Calculated properties

triclinic Mg6ZnBe5Si6O24 (P1, triclinic) was studied in r²SCAN, at 300 K with vibrations, where its r2SCAN volume at room temperature including vibrational effects equals 10.86 A^3/atom.
Within DFT-r2SCAN, beta-TeO2 (Pbca, orthorhombic) is found to have a D_calc of 5.50 g/cc, an energy above the convex hull of competing phases of 33 meV per atom and an E_coh of 3.67 eV atom⁻¹. Measurements on it find a density of 5.7514 g/cm³ (tellurite, orthorhombic, X-ray). Measurements on TeO2 (P41212) find a cohesive energy of 3.57 eV per atom (heats of formation).
Within PBEsol, with HSE06's band energies, ScSbTe3 (Pnma) (remark: not converged) is found to have a momentum relaxation time τ_m for holes of 28 fs, a mobility of holes along the most favourable axis, computed using full matrix elements of 97 cm²/Vs and a μ_W for holes of 73 cm²/Vs.
The (110) facet of cubic Ca3SbO (Pm-3m, cubic) was studied in DFT-r2SCAN, where its surface energy γ equals 0.4 J/m2.
monoclinic MgWO4 was studied in DFT-r2SCAN, where its D_calc equals 6.89 g/cc, its energy above the convex hull of competing phases equals -99 meV per atom and its E_coh equals 6.16 eV atom⁻¹. In the lab, it shows a density of 6.89 g/cm³.
Within r²SCAN+rVV10, from the optical spectrum, orthorhombic ScTe3 (Cmcm, orthorhombic) is found to have a Drude plasma frequency of 6.04 eV.
The (321) facet of tetragonal LaZn10Al (I41/amd, tetragonal) was studied in DFT-r2SCAN, where its surface energy γ equals 1.1 J/m2.
Within DFT-r2SCAN, tetragonal CaGaN (P4/nmm, tetragonal) is found to have a D_calc of 4.32 g/cc, an energy above the convex hull of competing phases of -12 meV per atom, an E_coh of 4.10 eV atom⁻¹ and a N(E_F) of 0.14 per eV per atom. As measured, CaGaN (phase not stated) has a density of 4.29 g/cm³ (tetragonal).
Within DFT-r2SCAN, the (01-15) facet of rhombohedral Ti2V5C4N3 (R-3m, rhombohedral) is found to have a surface energy γ of 2.4 J/m2.
Within DFT-r2SCAN, the (10-10) facet of trigonal Ti6ON (P-31c, trigonal) is found to have an E_vac − E_F of 3.2 eV.
tetragonal Bi4Ta6Nb14O13 (P4/mmm, tetragonal) was studied in DFT-r2SCAN, where its volume equals 15 A^3/atom.
Within DFT-r2SCAN, rhombohedral AgScV2Te4 (R3m, rhombohedral) (remark: without scattering by spins) is found to have a κ_ph,a (300 K, r2SCAN BTE) of 1.22 W m-1 K-1, a κ_lat,b (300 K, BTE, r2SCAN) of 1.22 W m-1 K-1, a r2SCAN BTE lattice thermal conductivity along c at room temperature of 0.69 W m-1 K-1, a direction-averaged phonon thermal conductivity of the isotopically pure crystal at room temperature from the Boltzmann transport equation with r2SCAN of 1.05 W m-1 K-1 and a r2SCAN Boltzmann-transport lattice thermal conductivity κ_l along the best-conducting direction at room temperature of 1.22 W m-1 K-1.